Computed values

Task: estimate the PBEsol result for the bcc Mo(110) / 3 atomic planes of O-terminated monoclinic MoO2(010) / bcc Mo(110) junction (layers given from bottom to top, coincidence supercell of 12:3:12 surface cells, strain ≤ 2.8%, close-packed directions rotated by 12° then 12° from one crystal to the next) (remark: the same calculation in r2SCAN missed its lab check; an idealized interface; a layer is distorted or partly rebuilt; a lower structure may exist).
Answer: work of adhesion (between the MoO2 and the upper Mo) 3.38 J/m²

Q: What does r2SCAN give for an O atom (bonded to 2 Ga and 1 Zn; 3.46 Å from the defect) at interstitial H (charge +1; as a hydroxyl; nearest metals Zn at 2.4 Å, Ga at 2.6 Å, Ga at 2.6 Å, In at 3.1 Å and Zn at 3.2 Å) in InGaZnO4 (amorphous, low density, 5.53 g/cm³) (remark: not checked against measurements; a learned potential made the glass; without the cell's charged background, about 0.2 eV higher per unit of positive charge; with the core hole its sign may differ)?
A: The initial-state O 1s binding-energy shift (relative to its element's mean in the defect-free film) is -0.33 eV and the initial-state O 1s binding-energy shift (relative to the same atom without the defect) is 0.16 eV.

Task: estimate the transition-state theory on r2SCAN+rVV10 result for H2 adsorbed on a full inhibitor layer of butyl(dimethylamino)dimethylsilane (bound by SiMe2(nBu)(NMe2) + H* → SiC6H15* + C2H7N; 0.7 per nm²) on methyl-functionalized amorphous SiO2 (model of SiOCH) with 2.8 Si-CH3/nm² and 1.4 OH/nm² (1.45 nm² supercell) (remark: this method missed its lab check on layers' densities and losses; one patch of a glass that a learned potential made; the slab may have a lower form).
Answer: log10 of the prefactor of molecular desorption in s⁻¹ (250 °C) 10.6, log10 of the rate constant of molecular desorption in s⁻¹ (150 °C) 11.4, log10 of the rate constant of molecular desorption in s⁻¹ (250 °C) 11.2, log10 of the rate constant of molecular desorption in s⁻¹ (350 °C) 11.1 and log10 of the rate constant of molecular desorption in s⁻¹ (450 °C) 11.0

Q: What does r2SCAN ΔSCF on r2SCAN+rVV10 geometries give for an N atom (bonded to 2 C and Si) of intact adsorbed SiH(NMe2)3 on unpassivated silicon (100) in the p(2×2) tilted-dimer structure (areal coverage of 0.85 per square nanometer) (remark: not checked against measurements; at best metastable, as a reacted form is lower)?
A: The core-level N 1s binding-energy shift (relative to N bonded to 2 C and Si in gaseous SiH(NMe2)3) is 1.67 eV, the initial-state part of the N 1s shift (relative to N bonded to 2 C and Si in gaseous SiH(NMe2)3) is 2.99 eV and the final-state (screening) part of the N 1s shift (relative to N bonded to 2 C and Si in gaseous SiH(NMe2)3) is -1.32 eV.

Q: What does r2SCAN give for the (111) NbC surface [No. 225] (15.5 Å slab cleaved between layers 1.29 Å apart to expose C and Nb on opposite faces, positions optimized in the 1×1 cell, niobium lying 0.96 Å below the highest atom of the carbon face)?
A: The outward displacement from the bulk site is 0.13 Å, the lateral displacement from the bulk site is 0.00 Å, the Bader charge is 1.88 e and the shortest Nb-C distance is 2.066 Å.

Task: estimate the transition-state theory on r2SCAN+rVV10 result for the reaction MoO2Cl2 → MoO2Cl* + Cl* at a full inhibitor layer of (dimethylamino)trimethylsilane (bound by SiMe3(NMe2) → SiC5H14N* + ½ H2; 1.9 per nm²) on bare (0001) face of ruthenium (10 Pa gas pressure, 1.57 nm² cell) (remark: not checked against measurements; a lower path may exist; from a constrained structure, not a true saddle; the inhibitors move aside, over an unknown barrier; the rate leaves out the wait in a deeper state, so may be far too fast; the top may be a constrained point on the way into the layer; with estimated vibrations).
Answer: log10 of the net rate per site in s⁻¹, ignoring competing reactions (250 °C) 4.2, log10 of the net rate per site in s⁻¹, ignoring competing reactions (400 °C) 3.8 and log10 of the net rate per site in s⁻¹, ignoring competing reactions (550 °C) 3.2

Q: What does binary-encounter-Bethe (BEB) theory on Hartree-Fock orbitals with an ωB97M-V threshold give for gaseous Si(iPr)4 (name: tetraisopropylsilane) (remark: not checked against measurements)?
A: The total electron-impact ionization cross section at 10 eV is 0.440 Å², the total electron-impact ionization cross section at 12 eV is 1.46 Å², the total electron-impact ionization cross section at 15 eV is 4.30 Å², the total electron-impact ionization cross section at 20 eV is 12.3 Å², the total electron-impact ionization cross section at 30 eV is 24.3 Å² and the total electron-impact ionization cross section at 50 eV is 34.2 Å².

Q: What does r2SCAN-D4//ωB97X-D3(BJ) give for the gas-phase dissociative electron attachment e⁻ + In(SiH3)3 → In(SiH3)2 + SiH3⁻ (remark: not checked against measurements)?
A: The thermochemical threshold energy at 0 K is 1.13 eV.

Task: estimate the LDA result for wz-AlN:In,La with 8.33% In and 8.33% La as percentages of all cation sites (no applied stress, one SQS realization with cell contents Al40In4La4N48, uniformly poled (one domain)) (remark: the same calculation in r2SCAN+rVV10 missed its lab check).
Answer: piezoelectric constant d33 7.4 pm/V, piezoelectric constant d31 -3.2 pm/V, piezoelectric constant d15 -6.3 pm/V and piezoelectric constant d33,f of a clamped film (along c) 5.09 pm/V

Task: estimate the transition-state theory on r2SCAN+rVV10 result for the reaction C4H9S* + H2O → BuSH + OH* at a full inhibitor layer of butanethiol (bound by BuSH → C4H9S* + ½ H2; 6.1 per nm²) on bare (111) face of copper (10 Pa gas pressure, 1.48 nm² cell) (remark: this method missed its lab check on layers' densities and losses; a higher saddle may lie on the way).
Answer: log10 of the net rate per site in s⁻¹, ignoring competing reactions (150 °C) -12.7, log10 of the net rate per site in s⁻¹, ignoring competing reactions (250 °C) -9.0, log10 of the net rate per site in s⁻¹, ignoring competing reactions (350 °C) -6.8 and log10 of the net rate per site in s⁻¹, ignoring competing reactions (450 °C) -5.5

Task: estimate the a collision-limit estimate on PBE0-D3(BJ) result for the gas-phase reaction InCl2(OCH2CF3) → InCl2 + OCH2CF3 (remark: not checked against measurements).
Answer: log10 of an upper bound on the high-pressure rate constant in s⁻¹ (200 °C) -11.3, log10 of an upper bound on the high-pressure rate constant in s⁻¹ (300 °C) -5.8 and log10 of an upper bound on the high-pressure rate constant in s⁻¹ (400 °C) -1.9

Task: estimate the scalar-relativistic r2SCAN result for the isolated neutral In–Sn diatomic system (lowest-lying state found, central collision (b = 0), energy in the centre-of-mass frame) (remark: not checked against measurements).
Answer: distance of closest approach (at 1 eV) 2.106 Å, distance of closest approach (at 3 eV) 1.981 Å, distance of closest approach (at 10 eV) 1.757 Å, distance of closest approach (at 30 eV) 1.511 Å, distance of closest approach (at 100 eV) 1.235 Å and distance of closest approach (at 300 eV) 0.987 Å